First-principles data

Task: estimate the DFT-r2SCAN result for an O atom (neighbours Zn at 1.97 Å (which has 4 O), Zn at 1.98 Å (4 O), In at 2.22 Å (6 O), In at 2.35 Å (5 O); 2.48 Å from the defect) at an O vacancy holding one H (charge +1; as H on metal; the missing O was bonded to 2 In and 1 Zn; nearest metals Zn at 2.1 Å, In at 2.1 Å, In at 2.1 Å, Ga at 3.0 Å and Zn at 3.5 Å) in amorphous InGaZnO₄ cooled from the melt at 3 K/ps (remark: not checked against measurements; a learned potential made the glass; without the cell's charged background, about 0.2 eV higher per unit of positive charge; with the core hole its sign may differ).
Answer: initial-state O 1s binding energy relative to the average for oxygen in the defect-free film 0.27 eV and O 1s binding energy shift in the initial-state approximation, relative to the same atom without the defect 0.57 eV

Q: What does DFT-r2SCAN give for bismuth-doped GaAs (F-43m) with a dopant concentration of 6.9×10²⁰ atoms/cm³ (3.12% of the arsenic replaced) (periodic neutral impurities, r2SCAN lattice of the undoped host) (remark: not checked against measurements)?
A: The theoretical change in E_g due only to the lattice strain from the dopants is -0.089 eV.

Q: What does PBEsol at r²SCAN's lattice give for C on Si's site next to interstitial H in β-Si3N4 [P63/m] (charge -1, Cs symmetry, local vibrational mode: the highest of 4 found about its light atoms, mainly a stretch of C-H) (remark: the defect has a further local mode, which wasn't calculated)?
A: The harmonic vibrational frequency is 2905 cm^-1.

Task: estimate the RPBE ΔSCF on r²SCAN+rVV10 geometries result for a surface Al atom (bonded to 9 Al, and to O of the adsorbate; 0.3 Å above the adsorbate-free surface's top heavy atom) beside intact adsorbed EtOH on clean (111) surface of aluminum (adsorbed at an areal density of 0.91/nm²) (remark: its lab check passed, but had no case like this).
Answer: Al 2p3/2 core-level binding energy relative to E_F (calibrated against one experimental peak) 73.21 eV and Al 2p3/2 chemical shift referenced to the substrate's own Al 2p3/2 line 0.57 eV

Q: What does harmonic transition-state theory on RPBE//rev-vdW-DF2 give for H atom transfer from adsorbed CH₂CH to the Al-terminated Al₃Ti(110) surface, leaving C₂H₂*?
A: The log10(k_f/s⁻¹) at 200 °C is 6.0, the log10(k_f/s⁻¹) at 300 °C is 7.2, the log10(k_f/s⁻¹) at 400 °C is 8.0 and the 300 °C reverse rate constant per site at unit coverages, log10(k/s⁻¹) is 7.7.

Q: What does HSE06+D3(BJ) give for an O dangling bond (backed by one Al) near the interface of amorphous Al2O3 on monolayer WSe2 (1.2 Å into the amorphous Al2O3 from interface 2) (remark: one site in one model)?
A: The spin-only total magnetic moment of the supercell, charge state +1 is 0.00 μ_B, the nearest-neighbour distance of the O atom (O–O), q = +1 is 1.436 Å and the partial charge of the oxygen atom from intrinsic atomic orbitals, charge state +1 is -0.47 e.

Task: estimate the HSE06-D3(BJ)//r²SCAN+rVV10 with a ωB97M-V cluster correction result for the etch step (*Si)SiCl3 + Cl(g) → *Si• + SiCl4(g) (Cl• breaking the last Si-Si back bond; once the site has reacted with 2 Cl2) on Si(100)-(2×1) passivated with one Cl per dimer atom (two per dimer) (1.18 nm² supercell) (remark: r2SCAN+rVV10 missed its lab check on barriers; includes the strain of a crowded layer; semilocal DFT tends to lower or remove radicals' barriers).
Answer: activation barrier relative to the adsorbed state 0.63 eV

Task: estimate the PBEsol + Boltzmann transport with a constant relaxation time result for Si1 Sr1 Zn1 [P6₃/mmc, #194] (cell and coordinates from the r²SCAN meta-GGA) (remark: the same calculation in r2SCAN missed its lab check on Hall coefficients for a constant mean free path; the mean Hall coefficient's sign depends on the scattering that is assumed; may not be converged; so anisotropic that a polycrystal's value can lie far from the mean).
Answer: ordinary low-field Hall coefficient R_H for B ∥ a at 295 K (negative for electrons) 10.9 ×10⁻¹⁰ m³/C, 295 K low-field ordinary Hall coefficient (B along c, electrons negative, holes positive) 53.6 ×10⁻¹⁰ m³/C and ordinary ⟨R_H⟩ (295 K, B → 0, orientation average) 25.1 ×10⁻¹⁰ m³/C

Q: What does RPBE//rev-vdW-DF2 give for H atom transfer from adsorbed HCHO to the Si-terminated CoSi₂(111) surface, leaving HCO*?
A: The activation energy from the adsorbed reactant is 0.63 eV and the apparent activation barrier, referenced to the gas-phase reactant is 0.11 eV.

Task: estimate the r²SCAN with HSE06 band edges result for silicon substituting for oxygen in Hf1 O4 Zr1 [P1̄, #2] (ordered alloy, host site 2i (neighbors: 1 × Hf, 2 × Zr, 1 × O, ⟨d⟩ = 2.20 Å)) (remark: the host's gap may be too narrow).
Answer: ε(2+/0) − E_v 4.19 eV, E_c − ε(2+/0) 1.19 eV, ε(0/2-) − E_v 4.56 eV and E_c − ε(0/2-) 0.82 eV

Q: What does DFT-r2SCAN give for fluorine substituting for oxygen in c-In₂O₃ (ground-state structure at each charge state q) (remark: not checked against measurements)?
A: The defect relaxation volume in charge state +1 at E_F = E_VBM is 2.2 Å^3, the trace of the relaxation volume tensor for q = +1, E_F at the CBM is 7.6 Å^3, the minimum dE_f/dε over defect orientations for biaxial tensile strain in the (001) plane, q = +1, E_F at the VBM is -28 meV/%, the maximum dE_f/dε over defect orientations for biaxial tensile strain in the (001) plane, q = +1, E_F at the VBM is -17 meV/%, the strain sensitivity of the defect formation energy under [110] uniaxial tensile stress, signed minimum over orientations (q = +1, Fermi level at VBM) is -18 meV/% and the max ∂E_form/∂ε for [110] uniaxial stress, tension positive, maximum taken over orientations, charge state q = +1, ε_F = VBM is 2 meV/%.

Task: estimate the rev-vdW-DF2 result for CH2CC(O)CCHCHC adsorbed on Ir(111).
Answer: Bader charge on the adsorbate (net) -0.76 e, ΔΦ (after minus before adsorption) at one adsorbate per 1.03 nm² -0.07 eV and maximum harmonic vibrational wavenumber of the adsorbate 3041 cm^-1